Calculated properties

LAK on r2SCAN geometries run on zinc-blende SiC (3C, F-43m) containing 7.6×10²⁰ Zn atoms/cm³ in place of 1.56% of the C atoms, neutral dopants arranged periodically, fixed undoped r2SCAN cell, without spin-orbit interaction (remark: not checked against measurements) finished: theoretical average energy above EV of the second-lowest minority-spin defect band in the gap = 2.18 eV, theoretical minimum of the second-lowest minority-spin dopant-induced band in the gap relative to the valence band maximum = 2.04 eV, theoretical upper edge of the second-lowest minority-channel impurity band within the gap, above the valence-band edge = 2.31 eV, filling fraction of the second-lowest in-gap impurity band in the minority-spin channel = 6 %, share of the second-lowest minority-spin impurity band in the gap residing on Zn = 28 %, fraction of the second-lowest minority-spin in-gap impurity band localized on the neighbors of Zn = 31 %
LAK on r2SCAN geometries run on 4H-SiC (P63mc) with Tl on 2.78% of the Si sites (1.3×10²¹ cm⁻³), periodic array of neutral dopants, site beside 4 C (hexagonal), at the undoped r2SCAN lattice, site symmetry 3m, no spin-orbit coupling (remark: not checked against measurements; another form is close in energy, and other methods may prefer it; the valence band edge is ill-defined) finished: theoretical average energy above EV of the second-lowest minority-spin defect band in the gap = 0.47 eV, theoretical minimum of the second-lowest minority-spin dopant-induced band in the gap relative to the valence band maximum = 0.21 eV, theoretical upper edge of the second-lowest minority-channel impurity band within the gap, above the valence-band edge = 0.65 eV, filling fraction of the second-lowest in-gap impurity band in the minority-spin channel = 18 %, share of the second-lowest minority-spin impurity band in the gap residing on Tl = 17 %, fraction of the second-lowest minority-spin in-gap impurity band localized on the neighbors of Tl = 38 %